Calculated properties

crystal, space group, case, functional, remark, result
Pd₃Na₂O₄, "Immm, no. 71", under uniaxial strain of -2% in the [001] direction, PBEsol, without LO-TO splitting, ω_max(Γ) 568 cm^-1
GaIn₃P₂Sb₂, "R3m, no. 160", -, HSE06, -, bulk elastic modulus 57 GPa
GaCuRhCa₂, "Imm2, no. 44", -, HISS, -, density of electronic states g(E) within roughly 0.2 eV on either side of the Fermi level 0.348 states/eV per atom
Al₆InSb₇, "R3m, no. 160", -, HSE03, -, computed smallest valence-to-conduction band gap at the same k-point 1.352 eV
NbS₂IBr, "P1̄, no. 2", -, HSE06+D3(BJ), -, computed smallest valence-to-conduction band gap at the same k-point 2.248 eV
GaMg₃O, "Pm3̄m, no. 221", -, AM05, -, formation energy per atom -0.96 eV per atom
Al₃BN₂Sb₂, "Cm, no. 8", -, PBEsol, without LO-TO splitting, ω_max(Γ) 820 cm^-1
BaSrZn₂SiSn, "P3m1, no. 156", -, r²SCAN+SOC, -, density of electronic states g(E) within roughly 0.2 eV on either side of the Fermi level 0.234 states/eV per atom
SnZr₂N, "R3m, no. 160", -, HSE06, -, density of electronic states g(E) within roughly 0.2 eV on either side of the Fermi level 0.310 states/eV per atom; mean Fermi speed 7.593 10⁵ m/s
AuBr₃ (auric bromide), "P1̄, no. 2", external pressure of 4.5 GPa, HSE06+D3, -, longest Au–X distance (X = first-shell neighbor) 2.470 angstrom; volume change -22.00 %
Ni₄CaS₈, "R3̄m, no. 166", -, HSE06, -, computed band gap Eg 0.00 eV
AlIn₂AsSb₂, "I4̄m2, no. 119", (001) in-plane biaxial strain of +1.5%, r2SCAN, -, strain energy 3.203 meV/atom; average of the two in-plane principal stresses (tension taken as positive) 1.090 GPa
Al₄InAs₄Sb, "I4̄m2, no. 119", -, LDA, -, computed smallest valence-to-conduction band gap at the same k-point 0.985 eV
CaBa₂Se₃, "P3̄m1, no. 164", -, SevenNet-l3i5 (machine-learned potential), -, "elastic stiffness coefficient c44 22.68 GPa; Hill-averaged Poisson ratio 0.284; polycrystalline longitudinal sound velocity 3.687 km/s; speed of sound (shear waves, polycrystal) 2.023 km/s; Debye temperature (elastic) 208.2 K"
Al₂SSe₂, "Imm2, no. 44", -, PET-OMAD-S (machine-learned potential), without LO-TO splitting, ω_max(Γ) 477 cm^-1
Cs₃BO₃ (cesium orthoborate), "P6₃/m, no. 176", -, MACE-MPA-0+D3(BJ) (machine-learned potential), -, G_VRH 6.89 GPa; isotropic Young's modulus in the Voigt–Reuss–Hill (VRH) scheme 17.56 GPa; elastic stiffness coefficient c11 21.65 GPa; elastic stiffness coefficient c12 9.35 GPa; elastic stiffness coefficient c13 7.58 GPa; elastic stiffness coefficient c33 24.49 GPa
NaBrF₂, "P6₃/mmc, no. 194", "-1.5% [0001] uniaxial strain, lateral dimensions fixed", PBEsol, without LO-TO splitting, ω_max(Γ) 528 cm^-1
LaCsS₂, "P6₃/mmc, no. 194", -, HISS, -, computed band gap Eg 3.78 eV
CdPd₇, "Fm3̄m, no. 225", -, HSE06, without LO-TO splitting, ω_max(Γ) 215 cm^-1
MgCN₂ (magnesium carbodiimide), "R3̄m, no. 166", external pressure of 16 GPa, MACE-MPA-0 (machine-learned potential), -, atomic volume 10.0 A^3/atom
Ga₂AgTi, "P4/mmm, no. 123", keeping the ZrAgGa₂ lattice, HSE06, -, computed band gap Eg 0.00 eV
AsSeCl, "P3m1, no. 156", external pressure of 1 GPa, HSE06+D3, -, lowest q = 0 optical phonon frequency ν_opt (minus sign if imaginary) 96.25 cm^-1
Zn₂PCl₂, "C2/m, no. 12", -, LDA, -, atomic volume 19.5 A^3/atom
Al₃Ga₂P₄As, "Imm2, no. 44", external pressure of 2 GPa, r2SCAN, -, atomic volume 20.4 A^3/atom
B₄PAsSb₂, "R3m, no. 160", -, PET-OMat-S+D3(BJ) (machine-learned potential), -, "elastic stiffness coefficient c44 89.18 GPa; Hill-averaged Poisson ratio 0.179; calculated Vickers hardness (empirical relation) 14.88 GPa; polycrystalline longitudinal sound velocity 6.847 km/s; speed of sound (shear waves, polycrystal) 4.280 km/s; Debye temperature (elastic) 567.2 K"
Bi₂S₃ (bismuth sulphide), "R3̄c, no. 167", under uniaxial strain of +0.8% in the [0001] direction, r2SCAN, -, lowest q = 0 optical phonon frequency ν_opt (minus sign if imaginary) 38.23 cm^-1
Ga₂CO, "P4̄m2, no. 115", keeping the Al₂CO lattice, rSCAN, -, computed band gap Eg 1.45 eV
FeAsSiO, "P4mm, no. 99", -, LDA, not the ground state, density of electronic states g(E) within roughly 0.2 eV on either side of the Fermi level 1.001 states/eV per atom; max. atomic spin moment ms 3.243 Bohr magnetons
MoW₂S₄Se₂, "P6̄m2, no. 187", -, LDA (VWN), -, computed band gap Eg 0.94 eV
Fe₂KIO₆, "R3, no. 146", -, HSE06, -, lowest q = 0 optical phonon frequency ν_opt (minus sign if imaginary) 94.04 cm^-1
Ga₄NP₂Bi, "R3m, no. 160", -, r2SCAN, -, density of electronic states g(E) within roughly 0.2 eV on either side of the Fermi level 0.160 states/eV per atom
CoNiW2P4, P-3m1, -, HSE06, -, computed band gap Eg 0.00 eV